## Pt5GeP (P4/mmm)
r2SCAN results
remark: elastically unstable
D$_{calc}$: 16.7 g/cm^3